We ran r²SCAN+rVV10 on Cs4Sc6CCl13 (I4_1/amd) and found that its spontaneous magnetization is 0.020 T and its spin polarization P at the Fermi energy is -95 %.
We ran r²SCAN+rVV10 on AgPuTe2 (P-421m) and found that its spontaneous magnetization is 0.48 T.